Simulation summary

r²SCAN predicts that a (01-18)-oriented rhombohedral B4SSc3 surface (R-3m) has a work function φ of 3.71 eV.
r²SCAN gives a (211)-oriented cubic Ga3Ge4Ir3 surface (Im-3m) a work function φ of 4.53 eV.
r²SCAN gives a (211)-oriented tetragonal HfNiTa surface (P4/mbm) (treated as non-magnetic) a work function φ of 4.21 eV.
r²SCAN predicts that a (31-1)-oriented monoclinic C3Cr2U2 surface (C2/m) has a work function φ of 3.18 eV.
r2SCAN+rVV10 predicts that the (130) surface of TiOSe (I4/m) has a work function φ of 5.44 eV.
r²SCAN gives a (211)-oriented tetragonal B2Hf2Tc surface (P4/mbm) a work function φ of 3.99 eV.
r²SCAN gives a (100)-oriented orthorhombic B8NaY surface (Cmmm) a work function φ of 2.68 eV.
r2SCAN+rVV10 predicts that a (40-3)-oriented monoclinic Nb2PdTe6 surface (C2/m) has a work function φ of 4.95 eV.
r²SCAN predicts that a (0001)-oriented trigonal C36Si36Zn surface (P-3m1) has a work function φ of 3.96 eV.
Measurements on BTa (Cmcm) find a work function of 2.89 eV. r²SCAN predicts that a (116)-oriented tetragonal BTa surface (I4_1/amd) has a work function φ of 3.71 eV.
r²SCAN gives the (110) surface of Y5ZnSe4 (I4/m) a work function φ of 2.80 eV.
r²SCAN predicts that a (100)-oriented tetragonal Be3Ru surface (I4/mmm) has a work function φ of 4.48 eV.